First-principles data

Y$_{3}$Pb (Pm$\bar{3}$m)
functional: r2SCAN
crystal density: 6.67 g/cc
signed distance to the hull of all other phases (positive above): 119 meV per atom
cohesion energy: 4.17 eV atom⁻¹
DOS at the Fermi level: 0.58 per eV per atom